DFT results

| Crystal | Space group | experimental value | Functional | Remark | Result |
|---|---|---|---|---|---|
| cadmium hydroxyfluoride | P-3m1, trigonal | - | HSE06 | - | theoretical smallest direct gap 3.94 eV; theoretical band gap including spin-orbit coupling 3.92 eV |
| Na6TlTe2 | P3m1 | - | HSE06 | - | theoretical smallest direct gap 0.36 eV; theoretical band gap including spin-orbit coupling 0.20 eV |
| AgAl5S8 | F-43m, cubic | Ag0.5Al2.5S4 (alloy, spinel, Fd-3m): density = 3.26 g/cm³ (X-ray density) | HSE06 | - | theoretical smallest direct gap 2.40 eV; theoretical band gap including spin-orbit coupling 2.38 eV; D_calc 3.21 g/cm^3; energy relative to competing phases 29 meV/atom |
| Cs4Li3MgSbTe3 | C2/m, monoclinic | - | HSE06 | - | theoretical smallest direct gap 2.35 eV; theoretical band gap including spin-orbit coupling 2.10 eV |
| mercury(II) hydroxide fluoride | P212121, orthorhombic | - | HSE06 | - | theoretical smallest direct gap 3.03 eV; theoretical band gap including spin-orbit coupling 2.60 eV |
| MoSi2N4 | P63/mmc | MoSi2N4 (P-6m2): band gap = 1.94 eV (film, 2D layer grown by CVD) | HSE06 | - | theoretical smallest direct gap 2.59 eV; theoretical band gap including spin-orbit coupling 2.25 eV |
| rutile titanium dioxide | - | smallest direct gap = 3.2 eV (rutile) | HSE06 | - | theoretical smallest direct gap 3.39 eV |
| cadmium aluminate | Pnma, orthorhombic | - | HSE06 | - | theoretical smallest direct gap 4.45 eV; theoretical band gap including spin-orbit coupling 4.44 eV |
| AgHg2AlTe4 | I-42m | - | HSE06 | - | theoretical smallest direct gap 0.91 eV |
| Mg3Al4O9 | P-1, triclinic | - | HSE06 | - | theoretical smallest direct gap 6.67 eV; D_calc 3.61 g/cm^3; energy relative to competing phases 28 meV/atom |
| Sm2MnRhO6 | P21/c | - | r2SCAN+U | 4f levels left out | theoretical smallest direct gap 0.76 eV |
| NaZn3InTe5 | P213, cubic | - | HSE06 | - | theoretical smallest direct gap 1.76 eV |
| NaPtAsSeS | P21, monoclinic | - | HSE06 | - | theoretical smallest direct gap 2.53 eV |
| TlIn5GaO9F3 | P1, triclinic | - | HSE06 | - | theoretical smallest direct gap 2.51 eV; theoretical band gap including spin-orbit coupling 2.46 eV |
| Sb2TeSe3 | P1, triclinic | - | HSE06 | - | theoretical smallest direct gap 1.08 eV; theoretical band gap including spin-orbit coupling 1.00 eV |
| double perovskite La2MgSnO6 | - | - | PBE0 | - | theoretical smallest direct gap 6.82 eV; D_calc 6.63 g/cm^3 |